We ran r2SCAN on Au incorporated on the Pd sublattice (AuPd) (next to 8 Pd and 4 Ta) in TaPd₇ in C2/m (1 in 28) and found that its lattice parameter a is 5.611 Å, its b is 5.610 Å, its lattice parameter c is 8.209 Å, its average distance from the impurity site to the 12 nearest atoms is 2.772 Å and its relative variation of the volume per atom is 0.587 %.
When the (110) surface of Ca2YZn3 in P4/mmm (10.1 Å film) is calculated with LDA, the DOS within ~0.2 eV of E_F is 0.793 states/eV per atom.
When LaIrCoO₆ in P312 is calculated with PBEsol, the K_0 is 152 GPa.
When CuBi₃O₆ in P2/m is calculated with optB86b-vdW (remark: doubtful), the hole effective mass (harmonic mean over directions) is 2.418 m_0.